Computed values

Compound & Space group & System & Functional & Remark & Result \\
\hline
cubic Y2O3 & Ia-3 & Ca on Y's site next to Hf on Y's site, charge +1, spin 1/2, on the Y site with 6 O at a mean 2.28 Å and the Y site with 6 O at a mean 2.28 Å, about C1 symmetry, nucleus: Y with 6 O at 2.17 to 2.53 Å, 2.53 Å from the atom with the most spin & HSE06 & - & atomic spin population (Voronoi partitioning) -0.002 electrons; site-projected net spin of s character (PAW sphere) -0.002 electrons; net p-electron spin within the atom's projector augmented-wave sphere 0.004 electrons; d-projected spin magnetization within the atom's PAW sphere -0.005 electrons; f component of the site's PAW-sphere spin magnetisation 0.004 electrons \\
GaAs & - & substitutional carbon impurity at the arsenic site paired with an arsenic-on-gallium antisite (C_As–As_Ga), charge +1, C3v symmetry, local vibrational mode: the 2nd highest of 2, mainly a stretch of As-C & r²SCAN & - & Δω_harm (¹²C→¹³C at defect C) -18.3 cm⁻¹ \\
grain boundary diffusion of O along the Σ5 (210)[001] symmetric tilt grain boundary in fcc Ag & - & - & r²SCAN & this method missed its lab check & energy of substitutional O relative to the lowest-energy O configuration there 0.13 eV; relative energy of interstitial O, referenced to the most stable O state there 0.00 eV \\
a Si vacancy with added H near the interface of nitrided SiO2 on 4H-SiC(11-20) & - & 2.2 Å into the 4H-SiC from interface 1 & r²SCAN & one site in one model; a broken-symmetry spin state; not checked against measurements & H binding energy at fixed charge state q = -1 (free-atom reference, positive = bound) 4.41 eV \\
Ta & Im-3m & interstitial Zn & PBEsol on r²SCAN geometries & not checked against measurements & E_sol(Zn) vs. bulk Zn 4.13 eV \\
the reaction CH2CN* → CHCN* + H* on Hf/N-terminated HfN(100) & - & - & optB88-vdW//rev-vdW-DF2 & not checked against measurements & energy change of the surface reaction, each species adsorbed on its own 0.00 eV \\
wurtzite-type ZnO with beryllium substituted on 8.33% of the cation sites & - & (0001) film, -3% biaxial strain, Zn44Be4O48 SQS cell, homogeneous polarization switching via the h-BN-like structure & HSE06 on r²SCAN+rVV10 geometries & - & theoretical band gap (at the transition state) 2.77 eV \\
clean β-Si3N4(0001) slab & - & C atom (in C8H12Pt; bonded to H and 2 C, and to N of the surface) of reacted Pt(MeCp)Me3 (split into C9H15Pt (on N and Si) and H (on N)), adsorbate coverage of 0.67 per nm² & r²SCAN ΔSCF on r²SCAN+rVV10 geometries & not checked against measurements; the surface is metastable, as it has a lower form; other products may be lower & core-level C 1s binding-energy shift (relative to C bonded to H, 2 C and Pt in gaseous Pt(MeCp)Me3, C-C 1.43 Å, C-Pt 2.33 Å) 1.60 eV; initial-state part of the C 1s shift (relative to C bonded to H, 2 C and Pt in gaseous Pt(MeCp)Me3, C-C 1.43 Å, C-Pt 2.33 Å) 2.33 eV; final-state (screening) part of the C 1s shift (relative to C bonded to H, 2 C and Pt in gaseous Pt(MeCp)Me3, C-C 1.43 Å, C-Pt 2.33 Å) -0.73 eV \\